DFT results

When AlGa$_2$Y$_2$ (space group P4/mbm, #127) is calculated with r²SCAN (remark: metallic, and in good metals electrons carry most of the heat), the bulk/shear modulus ratio is 1.46, the longitudinal acoustic velocity is 5.34 km/s, the S-wave velocity V$_S$ is 3.20 km/s, the Debye velocity is 3.54 km/s, the Debye temperature θ$_D$ is 377 K and the minimum lattice thermal conductivity is 0.84 W/(m K).

When PtCuIn (space group P4/nmm) is calculated with r²SCAN (remark: metallic, and in good metals electrons carry most of the heat), the bulk/shear modulus ratio is 5.89, the longitudinal acoustic velocity is 3.71 km/s, the S-wave velocity V$_S$ is 1.38 km/s, the Debye velocity is 1.57 km/s, the Debye temperature θ$_D$ is 182 K and the minimum lattice thermal conductivity is 0.55 W/(m K).

When IrNi$_2$ZnO$_6$ (space group R3, #146) is calculated with r2SCAN+U, the bulk/shear modulus ratio is 2.75, the longitudinal acoustic velocity is 5.75 km/s, the S-wave velocity V$_S$ is 2.85 km/s, the Debye velocity is 3.20 km/s, the Debye temperature θ$_D$ is 438 K and the minimum lattice thermal conductivity is 1.4 W/(m K).

We ran r²SCAN on Sc3MnSi3 (space group C2/m) (remark: metallic, and in good metals electrons carry most of the heat) and found that its bulk/shear modulus ratio is 1.37, its longitudinal acoustic velocity is 7.34 km/s, its S-wave velocity V$_S$ is 4.46 km/s, its Debye velocity is 4.93 km/s, its Debye temperature θ$_D$ is 566 K and its minimum lattice thermal conductivity is 1.3 W/(m K).